- trigonal PNCl₂ in P3₁21: r²SCAN+D4 net magnetic moment 0.00 μB per atom
- Pb2SnGeS4 in Cm: r²SCAN, averaged at 300 K mean hole mass 1.05 mₑ
- trigonal TlAu₃Se₂ in P3̄m1: r²SCAN+rVV10 static dielectric constant 24.0
- monoclinic K₂MoO₃Se in C2/m: r²SCAN+rVV10 lowest optical vibration at Γ 60 cm⁻¹, highest vibration at Γ, with the longitudinal shift 925 cm⁻¹